Ga3AlN4 (Pm) by at 0 K, r2SCAN → largest clamped Pockels coefficient r 0.86 pm/V, largest clamped n³r 10.0 pm/V, largest clamped n³r over the permittivity along the field 1.00 pm/V
NaErTi<sub>2</sub>O<sub>6</sub> (No. 26) by DFT-r2SCAN → volume 11 Å³/atom
LiPdAl<sub>2</sub>(110) slab (No. 225) by DFT-PBEsol → work function 3.8 eV
Ni<sub>2</sub>Si<sub>3</sub> (No. 194), compare: mixture by PBEsol against the same mixture relaxed again → energy in PBEsol above the mixture of its competing phases 17 meV per atom
La<sub>2</sub>GaN<sub>3</sub>(010) slab (No. 15) by r2SCAN+rVV10 (remark: about 1.5 eV more on a face of like energy) → semilocal electron affinity 0.45 eV, semilocal ionisation energy 2.51 eV
LiAg<sub>40</sub>Au<sub>15</sub> (No. 1) by DFT-r2SCAN → net magnetic moment 0.0 μB/atom
Pb<sub>3</sub>GeTe<sub>4</sub> (No. 221) by DFT-HSE06 → calculated band gap 0.6 eV
La4ThTi2O12 (C2/m), (11-2) surface by DFT-r2SCAN → ionization energy 5.5 eV
CsIr<sub>2</sub>O<sub>6</sub> (No. 227) by DFT-r2SCAN → formation energy -1.0 eV/atom
Eu<sub>2</sub>Y (No. 194) by r2SCAN+rVV10 → bulk modulus 24 GPa
KCu<sub>7</sub>P<sub>16</sub> (No. 1) by DFT-r2SCAN → formation energy -0.1 eV/atom
WO3 (P4/nmm) by r2SCAN+U+rVV10 → net magnetic moment 0.0 μB/atom
ScNi<sub>12</sub>Sn<sub>3</sub>(001) slab (No. 123) by DFT-r2SCAN → surface energy 1.9 J/m2
Nb<sub>2</sub>Co<sub>12</sub>P<sub>7</sub> (No. 174) by DFT-r2SCAN → density 7.86 g/cm³, energy above competing phases -18 meV/atom, cohesive energy 5.02 eV/atom, states at Fermi level 0.37 per eV per atom
CaCdO<sub>2</sub>(10-14) slab (No. 166), sites: 2 by the study of adsorption in the RPA (on RPBE's orbitals and r2SCAN+rVV10's structures) → adsorption energy of CO in the RPA -0.14 eV, energy of CO on one atom less that at its best other site, in the RPA -0.38 eV
pyrochlore bismuth stannate (No. 227) by a search for surface states (r2SCAN) (remark: the crystal distorts in a learned potential) → calculated reach of empty surface states into the gap 0.19 eV, calculated reach of filled surface states into the gap 0.59 eV, calculated part of the gap that surface states fill 0.78 eV